Calculated properties

transition-state theory with Eckart tunneling on CCSD(T)//ωB97X-D3(BJ) run on gas-phase ligand exchange between Sn(CH3)4 and BH3 to form SnH(CH3)3 and BH2CH3 (remark: not checked against measurements; its basis overbinds saddles with such heavy atoms, so the barrier is probably too low) finished: decadic logarithm of the reaction rate constant in cm³ per molecule per second at 100 °C in the high-pressure limit = -16.2, decadic logarithm of the reaction rate constant in cm³ per molecule per second at 200 °C in the high-pressure limit = -15.4, decadic logarithm of the reaction rate constant in cm³ per molecule per second at 300 °C in the high-pressure limit = -14.9, decadic logarithm of the reaction rate constant in cm³ per molecule per second at 400 °C in the high-pressure limit = -14.5
PBEsol on HSE06 geometries run on wurtzite AlN, Al-site Ti paired with Al-site Ge (Ti_Al–Ge_Al), charge +1, spin 1/2, about Cs symmetry, nucleus: Al with 4 N at 1.88 to 1.91 Å, 3.02 Å from the atom with the most spin finished: ²⁷Al nuclear quadrupole coupling constant (NQCC) = -2.26 MHz, N↑ − N↓ in the atom's Voronoi cell = 0.006 electrons
DD-RSH-CAM run on Aurivillius-phase SrBi2Ta2O9 in Cmc21, Sr-site Ga (Ga_Sr) finished: r_min(Ga–O), charge state q = +1 = 1.87 Å, Ga displacement from the ideal lattice site, charge state +1 = 0.90 Å, r_min(Ga–O), charge state q = -1 = 2.59 Å, Ga displacement from the ideal lattice site, charge state -1 = 0.07 Å
r2SCAN+rVV10 run on NiCl2(10-14) facet, ligand transfer Cl* + Sn(acac)2 → acac* + SnCl(acac), which hands acac to a top Ni atom (originally bonded to 5 Cl), surface area of 1.44 nm² per cell finished: product-state length of the new O-Ni bond = 1.95 Å
PBEsol ΔSCF on r2SCAN+rVV10 geometries run on amorphous SiO2 with 4.1 OH per nm², O atom (in ClOV; bonded to V; accepting an H bond from O) of the adsorbed product of the step O-H* + O-VOCl2* → (O)2VOCl* + HCl (earlier: VOCl3 binds at O-H and loses Cl as HCl), coverage 0.69 per nm² (remark: its lab check passed, but had no case like this; one small patch, and a learned potential made the glass; the surface is metastable, as it has a lower form; the product may have lower forms) finished: E_B(O 1s) (adsorbate-free surface E_vac = 0, calibrated to one experimental line) = 537.58 eV, O 1s BE shift from the substrate signal = -0.58 eV
harmonic transition-state theory on rev-vdW-DF2 run on cleavage of Al(CH3)2Cl* into Al(CH3)2* and Cl* on NiAl(110) with Al/Ni termination and 3.0 preadsorbed EtCp per nm², in-plane cell area 1.64 nm² (remark: this method missed its lab check on clean surfaces' barriers; getting through the layer probably has a higher barrier; may be too fast, as any rise to the separated fragments isn't counted) finished: log10 of the reactive uptake coefficient at 300 °C, excluding site blocking by the layer = -8.5
rev-vdW-DF2 run on hydroxylated monoclinic HfO2(-111) slab carrying 2.3 bridging and 2.3 terminal OH groups per square nanometer, band of the C-H stretch of CH2 bonded to Al and C (the higher in wavenumber of 2 such; one mode per cell) at the reacting site after the step O-H* + AlEt3 → O-AlEt2* + C2H6, in-plane cell area of 1.3 nm² (remark: the product may have lower forms) finished: ⟨d⟩ of the stretching bonds = 1.109 Å
DFT (r2SCAN) run on one additional C atom incorporated in an amorphous TiN matrix, single cell, most stable site, Ti neighbors at 2.10, 2.12, 2.13, 2.15, 2.20, 2.28 Å (remark: a most stable site has a host atom moved to another place, and a lower one may have been missed; a learned potential made the glass) finished: q_Bader(C) = -2.06 e, approximate partial volume of C = 7.5 Å³, Δr_max over all host atoms (found for N) = 2.69 Å